{"compound": "oxidation of the Si-H bond of Si(OH)3-H by H2O2 in aqueous HF", "system": "3 additional explicit waters, 1 M preassociated etchant, alternative (not the lowest) path, multistep oxidation", "method": "PBE0-D3(BJ)/SMD//B3LYP-D4", "remark": "this method missed its lab check; a structure keeps a stray imaginary mode", "ΔG‡(25 °C, largest rise from reactants or any earlier minimum) [kJ/mol]": 98.1}
{"compound": "aqueous-phase reaction of H2O with Si(SiH3)(OH)2-SiH3 (Si cluster model) that breaks the Si-Si bond", "system": "no added explicit waters, c(etchant) = 1 mol dm⁻³, adduct-free direct pathway", "method": "ωB97M-V/C-PCM//B3LYP-D4", "remark": "this method missed its lab check; the change with temperature is unreliable", "log10 of the per-bond transition state theory rate in s⁻¹ at 80 °C in pure H2O": -8.4, "log10 of the per-bond transition state theory rate in s⁻¹ at 160 °C in pure H2O": -5.3}